First-principles data

| crystal | space group | method | mean electron mass [m_e] |
|---|---|---|---|
| Rb3AuI2 | I4/mmm | DFT-r2SCAN | 0.61 |
| ordered BiI2.5Br0.5 | P1 | DFT-r2SCAN | 0.63 |